Calculated properties

RhAl8 in No. 139 was studied in r2SCAN (remark: elastically unstable), where its volumetric mass density equals 3.85 g/cc.
Sr2Pt4GaSn3 in No. 115 was studied in r2SCAN, where its volumetric mass density equals 10.2 g/cc.
Within r2SCAN, Ba2Mg4AuGe3 in No. 115 is found to have a volumetric mass density of 5.24 g/cc.
Within r2SCAN, CoNi6Cu2 in No. 187 is found to have a volumetric mass density of 9.16 g/cc.
Within r2SCAN, La3Mo2N6 in No. 139 (remark: elastically unstable) is found to have a volumetric mass density of 7.19 g/cc.
Sr2InTeS5 in Cmc21 was studied in r2SCAN+rVV10, where its volumetric mass density equals 4.26 g/cc.
Within r2SCAN, Sr2Pd3AgIn4 in No. 115 is found to have a volumetric mass density of 7.36 g/cc.
SrCrN3 in No. 63 was studied in r2SCAN, where its volumetric mass density equals 4.33 g/cc.
AgGaCr2O8 in No. 147 was studied in r2SCAN, where its volumetric mass density equals 4.23 g/cc.
Within r2SCAN, Ag4ZnF7 in No. 12 is found to have a volumetric mass density of 6.53 g/cc.
Ca2Pd3Ga4Ge in No. 115 was studied in r2SCAN, where its volumetric mass density equals 6.58 g/cc.
Within r2SCAN+U, Sr8Mg3FeMo4O24 in No. 12 is found to have a volumetric mass density of 5.37 g/cc.
RhGa3 in P42/mnm was studied in r2SCAN, where its volumetric mass density equals 7.50 g/cc.
UFe2B6 in No. 71 was studied in r2SCAN, where its volumetric mass density equals 8.65 g/cc.
CePdGa in No. 62 was studied in r2SCAN, where its volumetric mass density equals 8.36 g/cc.
AgZn2Ga in No. 160 was studied in r2SCAN (remark: elastically unstable), where its volumetric mass density equals 8.09 g/cc.
NaCl-type YbP was studied in r2SCAN, where its volumetric mass density equals 7.69 g/cc. In the lab, YbP (Fm-3m) shows a density of 7720 kg/m³ (NaCl structure, single crystal, X-ray lattice constants).
CaAg2SiTe4 in No. 121 was studied in r2SCAN+rVV10, where its volumetric mass density equals 5.10 g/cc.
Pd2F5 in No. 15 was studied in r2SCAN, where its volumetric mass density equals 5.53 g/cc.
Within r2SCAN, Ca5Rh3 in No. 193 is found to have a volumetric mass density of 4.42 g/cc.
Ni2Pt9Au in No. 123 was studied in r2SCAN, where its volumetric mass density equals 19.4 g/cc.
Within r2SCAN, Sr(BrO3)2·H2O in No. 15 is found to have a volumetric mass density of 3.80 g/cc. Measurements on it find a density of 3.77 g/cm³ (monoclinic, single crystal).
Within r2SCAN+rVV10, NbMo2Te2Se4 in P3m1 is found to have a volumetric mass density of 6.79 g/cc.
Mg4NiPd3 in No. 166 was studied in r2SCAN (remark: elastically unstable), where its volumetric mass density equals 6.48 g/cc.
Ti4Ir2Zn3 in No. 12 was studied in r2SCAN (remark: elastically unstable), where its volumetric mass density equals 9.19 g/cc.
Within r2SCAN, Ho3Ir4Ge13 in Pm-3n is found to have a volumetric mass density of 10.2 g/cc.
Zr5Pt3 in No. 193 was studied in r2SCAN, where its volumetric mass density equals 10.9 g/cc.
Within r2SCAN, Y3Sc3IrTe2 in No. 189 is found to have a volumetric mass density of 6.37 g/cc.
Within r2SCAN+U, BaMo2(PO4)3 in No. 167 is found to have a volumetric mass density of 3.96 g/cc.
Sr2IrZn7 in P-4m2 was studied in r2SCAN, where its volumetric mass density equals 7.04 g/cc.
Zn3Ga2Al in No. 194 was studied in r2SCAN, where its volumetric mass density equals 6.37 g/cc.
Within r2SCAN, Ca2Mg(BO3)2 in No. 12 is found to have a volumetric mass density of 3.24 g/cc.